r2SCAN with HSE06's shift run on Sb50S50 glass (at.%) (remark: a learned potential made the glass; this method failed a lab check: Tauc gap, between like materials) finished: calculated Tauc band gap = 1.135 eV
r2SCAN with HSE06's shift run on (Ta2O5)0.724(GeO2)0.155(TiO2)0.121 glass (remark: a learned potential made the glass) finished: calculated Tauc band gap = 4.558 eV, refractive index at a wavelength of 633 nm = 2.097